orthorhombic ZnSr₂O₃ (Immm) / MACE-MPA-0 (machine-learned potential) / polycrystalline shear modulus in the Voigt-Reuss-Hill approximation: 48.07 GPa / Hill Young's modulus EH: 123.4 GPa / Poisson's ratio νH in the Hill approximation: 0.283 / longitudinal sound velocity vl (polycrystalline): 5.516 km s⁻¹ / isotropic aggregate VS: 3.033 km s⁻¹ / elastic Debye temperature θD: 405.5 K
monoclinic RuHfIBr₅ (Cm) / rVV10 / polycrystalline shear modulus in the Voigt-Reuss-Hill approximation: 9.05 GPa / Hill Young's modulus EH: 23.20 GPa / highest phonon frequency at q = 0 for the cell used in the calculation: 233.8 cm⁻¹ / Poisson's ratio νH in the Hill approximation: 0.281
tetragonal K₂RbTeF (P4/mmm) / SevenNet-0 (machine-learned potential) / polycrystalline shear modulus in the Voigt-Reuss-Hill approximation: 10.60 GPa / Hill Young's modulus EH: 27.58 GPa / elastic constant C11: 38.90 GPa / elastic constant C12: 16.97 GPa / elastic constant C13: 13.80 GPa / elastic constant C33: 41.27 GPa
monoclinic W₂MoN₃ (Cm) / PET-MAD-S 1.6 (machine-learned potential) / polycrystalline shear modulus in the Voigt-Reuss-Hill approximation: 124.2 GPa / Hill Young's modulus EH: 330.1 GPa / Poisson's ratio νH in the Hill approximation: 0.329 / longitudinal sound velocity vl (polycrystalline): 5.930 km s⁻¹ / isotropic aggregate VS: 2.996 km s⁻¹ / elastic Debye temperature θD: 462.4 K
orthorhombic Cd₂BaF₆ (Immm) / PBEsol / polycrystalline shear modulus in the Voigt-Reuss-Hill approximation: 17.30 GPa / Hill Young's modulus EH: 48.66 GPa / Poisson's ratio νH in the Hill approximation: 0.406 / longitudinal sound velocity vl (polycrystalline): 4.316 km s⁻¹ / isotropic aggregate VS: 1.716 km s⁻¹
Sr2CoZnO2Se2 (P3m1) / PBEsol (remark: not the ground state) / polycrystalline shear modulus in the Voigt-Reuss-Hill approximation: 29.37 GPa / Hill Young's modulus EH: 76.00 GPa / elastic constant C11: 104.8 GPa / elastic constant C12: 47.68 GPa / elastic constant C13: 41.19 GPa / elastic constant C33: 86.44 GPa
tetragonal ordered Mg₀.₅Cd₀.₅Se (I4̄2d) / PET-OMAD-S (machine-learned potential) / polycrystalline shear modulus in the Voigt-Reuss-Hill approximation: 12.99 GPa / Hill Young's modulus EH: 35.82 GPa / elastic constant C11: 58.24 GPa / elastic constant C12: 44.17 GPa / elastic constant C13: 44.44 GPa / elastic constant C33: 60.10 GPa
rhombohedral ordered MgSe₀.₅Te₀.₅ (R3̄m) / PET-MAD-S 1.6+D3(BJ) (machine-learned potential) / polycrystalline shear modulus in the Voigt-Reuss-Hill approximation: 39.89 GPa / Hill Young's modulus EH: 97.05 GPa / total-energy difference E − E_P3m1: 14.85 meV/atom / Poisson's ratio νH in the Hill approximation: 0.216 / longitudinal sound velocity vl (polycrystalline): 4.871 km s⁻¹ / isotropic aggregate VS: 2.930 km s⁻¹
rhombohedral MoTiCN (R3̄m) / PET-OMAD-S (machine-learned potential) / polycrystalline shear modulus in the Voigt-Reuss-Hill approximation: 106.6 GPa / Hill Young's modulus EH: 281.6 GPa / elastic constant C11: 361.6 GPa / elastic constant C12: 147.9 GPa / elastic constant C13: 248.2 GPa / elastic constant C33: 422.8 GPa
monoclinic ordered Sb₂Te₀.₅Se₂.₅ (Cm) / PET-MAD-S 1.6+D3(BJ) (machine-learned potential) / polycrystalline shear modulus in the Voigt-Reuss-Hill approximation: 20.94 GPa / Hill Young's modulus EH: 52.59 GPa / Poisson's ratio νH in the Hill approximation: 0.255 / longitudinal sound velocity vl (polycrystalline): 3.268 km s⁻¹ / isotropic aggregate VS: 1.873 km s⁻¹ / elastic Debye temperature θD: 203.8 K
rhombohedral Al₆GaAs₅Sb₂ (R3m) / PET-MAD-S 1.6 (machine-learned potential) / polycrystalline shear modulus in the Voigt-Reuss-Hill approximation: 35.60 GPa / Hill Young's modulus EH: 89.59 GPa / elastic constant C11: 113.7 GPa / elastic constant C12: 37.95 GPa / elastic constant C13: 31.19 GPa / elastic constant C33: 128.0 GPa
rhombohedral ordered Cd₀.₈Mg₀.₂S (R3m) / PET-OMat-S (machine-learned potential) / polycrystalline shear modulus in the Voigt-Reuss-Hill approximation: 18.06 GPa / Hill Young's modulus EH: 48.72 GPa / elastic constant C11: 83.34 GPa / elastic constant C12: 41.49 GPa / elastic constant C13: 36.35 GPa / elastic constant C33: 88.22 GPa
ZrTi2Al2 (P4/mbm) / MACE-MPA-0 (machine-learned potential) / polycrystalline shear modulus in the Voigt-Reuss-Hill approximation: 72.77 GPa / Hill Young's modulus EH: 183.2 GPa / elastic constant C11: 230.8 GPa / elastic constant C12: 94.21 GPa / elastic constant C13: 86.24 GPa / elastic constant C33: 162.7 GPa
Sn3Ge3S3Te2Se (Cm) / PBEsol / polycrystalline shear modulus in the Voigt-Reuss-Hill approximation: 27.19 GPa / Hill Young's modulus EH: 67.73 GPa / highest phonon frequency at q = 0 for the cell used in the calculation: 201.5 cm⁻¹ / mixing energy relative to SnGeSTe and SnGeSSe in the R3m structure: 2.981 meV/atom / Poisson's ratio νH in the Hill approximation: 0.246 / longitudinal sound velocity vl (polycrystalline): 3.760 km s⁻¹
rhombohedral BiZn₂ScO₆ (R3) / SevenNet-0 (machine-learned potential) / polycrystalline shear modulus in the Voigt-Reuss-Hill approximation: 48.55 GPa / Hill Young's modulus EH: 131.2 GPa / elastic constant C11: 235.7 GPa / elastic constant C12: 130.9 GPa / elastic constant C13: 103.0 GPa / elastic constant C33: 194.8 GPa
monoclinic SrGeS₂ (Pm) / PET-OMat-S (machine-learned potential) / polycrystalline shear modulus in the Voigt-Reuss-Hill approximation: 26.04 GPa / Hill Young's modulus EH: 64.75 GPa / Poisson's ratio νH in the Hill approximation: 0.243 / longitudinal sound velocity vl (polycrystalline): 4.446 km s⁻¹ / isotropic aggregate VS: 2.589 km s⁻¹ / elastic Debye temperature θD: 296.5 K